DFT results

Q: What does MACE-MPA-0 (machine-learned potential) give for ScNiZnAl (space group F-43m)?
A: The compression modulus is 106 GPa.